DFT results

the third transition state in the aqueous cleavage of the W-N bond of WO2(OH)-NHWO2OH (a cluster model of the oxidised surface of a nitride of W) by HO2⁻ (keeping its O-O bond) (3 further explicit waters, etchant at 1 mol/L, a path on which the metal first binds the new group; at this point: H transfer) was studied in ωB97M-V/SMD//B3LYP-D4, where its bond order (Wiberg) of the W–N linkage to the departing fragment equals 0.43, its partial charge on the central W from IAO population analysis equals 2.05 e and its IAO atomic charge on the departing N atom equals -0.95 e.